[LDA on r²SCAN+rVV10 geometries] isolated slab with 6 metal-atom layers built from bulk P21/c ZrO2 in the (010) orientation, HF coverage of 2 per 27 Å² on each side (remark: not checked against measurements): surface energy per unit area (mean of both faces, relative to the crystal and free HF at 0 K) = -1.1 J/m^2, formation energy relative to monoclinic P21/c bulk and gas-phase HF at 0 K = -302.9 meV per cation, average adsorption energy E_ads per HF molecule, referenced to the clean slab (negative if favourable) = -2.230 eV
[r²SCAN on r²SCAN+rVV10 geometries] vacuum-separated Hf0.5Zr0.5O2 (011) slab containing 6 cation planes and constructed from the non-centrosymmetric orthorhombic structure (space group Pca2_1), [001] polar axis, Hf and Zr on alternating atomic planes, coverage per 37 Å² of 1 OH⁻ (positive face) and 1 H⁺ (negative face) (remark: not checked against measurements): surface energy per unit area (mean of both faces, relative to the crystal and free H2O at 0 K) = 1.2 J/m^2, formation energy relative to monoclinic P21/c bulk and gas-phase H2O at 0 K = 521.3 meV per cation, E(parent bulk) − E(monoclinic P21/c bulk) = 54.6 meV per cation, E(products) − E(reactants) per pair of charges put on the faces when the bare slab takes up H2O = -3.099 eV
[PBEsol on r²SCAN+rVV10 geometries] a free-standing (-101) film of 16 cation layers cut from monoclinic (P21/c) HfO2, bare (remark: not checked against measurements): surface energy per unit area (mean of both faces) = 1.5 J/m^2, energy with respect to the bulk monoclinic (P21/c) phase = 202.1 meV per cation, magnitude of the vacuum-level offset between the two faces = 0.00 eV